Formula & Symmetry & Case & Functional & Remark & Result \\
\hline
CsMnF4 & P4/n & Zn substituting for Mn, 1 in 4 & LDA & - & net spin moment of the cell 11 μB; largest spin moment on one atom 3.688 μB \\
Ba$_{2}$F$_{4}$O$_{3}$W & Cc & Br on the O site (BrO) (site 3 of 3), 1 in 12 & PBEsol & - & net spin moment of the cell 1 μB; largest spin moment on one atom 0.167 μB \\
calcium oxide (CaO) & - & Ge on the O site (GeO), 12.5% Ge & WC & - & net spin moment of the cell 2 μB; largest spin moment on one atom 1.362 μB \\
CrInO$_{2}$ & R$\bar{3}$m & Ni on the Cr site (NiCr), 1 in 7 & r²SCAN+rVV10 & doubtful: the moment doesn't fit the electron count, so bands are partly filled on this k-mesh & net spin moment of the cell 19.32 μB; largest spin moment on one atom 2.519 μB \\
BeSe$_{4}$Zn$_{3}$ & R3m & Sb on the Se site (SbSe) (site 4 of 4), 1 in 16 & LDA (VWN) & doubtful: the moment doesn't fit the electron count, so bands are partly filled on this k-mesh & net spin moment of the cell 0.555 μB; largest spin moment on one atom 0.124 μB \\
Al$_{3}$CoSn$_{2}$Zr$_{3}$ & P31m & neutral vacancy on the Al sublattice (VAl), 27-atom cell & LDA & - & net spin moment of the cell 0.000 μB; largest spin moment on one atom 0.000 μB \\
MgS$_{3}$Te$_{3}$Zn$_{5}$ & P3m1 & neutral vacancy on the Zn sublattice (VZn) (site 2 of 5), 36-atom cell & r²SCAN+D4 & doubtful & net spin moment of the cell 0.341 μB; largest spin moment on one atom 0.057 μB \\
K2PbSnAs2 & P3m1 & neutral As-on-Sn antisite, 24-atom cell & LDA & doubtful & net spin moment of the cell 0.079 μB; largest spin moment on one atom 0.025 μB \\
F$_{6}$HSnTl & P1 & neutral vacancy on the Tl sublattice (VTl), 36-atom cell & PBEsol & - & net spin moment of the cell 1 μB; largest spin moment on one atom 0.290 μB \\
BiK$_{3}$O$_{4}$ & P$\bar{1}$ & neutral vacancy on the K sublattice (VK) (site 1 of 3), 32-atom cell & r²SCAN+D3(BJ) & - & net spin moment of the cell 1 μB; largest spin moment on one atom 0.567 μB \\
US2O9 & P-1 & N substituting for O (site 2 of 9), 2.78% N & r2SCAN & - & net spin moment of the cell 1.001 μB; largest spin moment on one atom 0.495 μB \\
Co$_{4}$Fe$_{6}$NiPd & P2/m & neutral Pd-on-Co antisite (PdCo) (site 1 of 2), 24-atom cell & HSE06 & - & net spin moment of the cell 53.81 μB; largest spin moment on one atom 3.359 μB \\
lithium hexafluoroantimonate (LiSbF$_{6}$) & R$\bar{3}$ & Zn on the Li site (ZnLi), 1 in 4 & r²SCAN+D4 & doubtful & net spin moment of the cell 0.348 μB; largest spin moment on one atom 0.023 μB \\
Cr$_{2}$FeO$_{8}$Sr & P$\bar{3}$ & Cl on the O site (ClO) (1-fold site), 1 in 24 & HSE06 & - & net spin moment of the cell 15 μB; largest spin moment on one atom 4.012 μB \\
Al$_{2}$As$_{3}$B & I$\bar{4}$m2 & Si on the B site (SiB), 1 in 5 & DD-RSH-CAM & doubtful & net spin moment of the cell 0.250 μB; largest spin moment on one atom 0.023 μB \\
sanmartinite (zinc tungstate) & - & Ge on the W site (GeW), 1 in 4 & PBEsol & - & net spin moment of the cell 2 μB; largest spin moment on one atom 0.446 μB \\
AuLaS$_{2}$ & R$\bar{3}$m & Cd on the Au site (CdAu), 1 in 7 & r2SCAN & - & net spin moment of the cell 0.999 μB; largest spin moment on one atom 0.213 μB \\
BiO$_{3}$Y & R3c & Br on the O site (BrO), 8.33% Br & PBEsol & - & net spin moment of the cell 1 μB; largest spin moment on one atom 0.263 μB \\
zinc metasilicate (ZnSiO$_{3}$) & Ibam & Sb on the Si site (SbSi), 1 in 12 & r2SCAN & - & net spin moment of the cell 1 μB; largest spin moment on one atom 0.193 μB \\
Al$_{4}$GaN$_{8}$Sc$_{3}$ & Cm & Ti on the Sc site (TiSc) (site 1 of 3), 1 in 6 & PBEsol & - & net spin moment of the cell 0.972 μB; largest spin moment on one atom 0.438 μB \\
Ba3Mn3Zn3Se8S & Cm & far pair & r2SCAN & not the ground state & net spin moment of the cell 30 μB; largest spin moment on one atom 4.592 μB; interaction energy of the pair (negative for attraction) -0.108 eV \\
double perovskite cesium sodium bismuth chloride & - & S on the Cl site (SCl), 1 in 18 & r2SCAN & - & net spin moment of the cell 1 μB \\
Mg$_{2}$S$_{3}$TeZn$_{2}$ & P3m1 & neutral vacancy on the Mg sublattice (VMg) (next to 1 S and 3 Te), 32-atom cell & r2SCAN & doubtful & net spin moment of the cell 0.225 μB; largest spin moment on one atom 0.045 μB \\
red lead (Pb$_{3}$O$_{4}$) & Pbam & B on the O site (BO) (4-fold site), 1 in 16 & r2SCAN & - & net spin moment of the cell 1 μB; largest spin moment on one atom 0.309 μB \\